Computed values

compound, space group, case, method, remark, result
hafnium carbide (HfC), "Fm-3m, #225", "solute Pt atoms, chemical potentials bounded by the elemental phases or spontaneous vacancy formation, competing compounds not considered", PBEsol on r²SCAN geometries, the same calculation in r2SCAN missed its lab check, "activation energy for C-vacancy-mediated diffusion at equilibrium under Hf-rich conditions, referenced to the most stable site 3.64 eV; equilibrium E_a for C-vacancy-assisted diffusion from the ground-state site, C-rich 5.86 eV"
WC, P-6m2, "dissolved Pt, rich limits set by the pure elements or spontaneous vacancies, ignoring other compounds", PBEsol on r²SCAN geometries, the same calculation in r2SCAN missed its lab check; this route is in doubt, "activation energy for C-vacancy-mediated diffusion at equilibrium under W-rich conditions, referenced to the most stable site 9.45 eV; equilibrium E_a for C-vacancy-assisted diffusion from the ground-state site, C-rich 10.92 eV"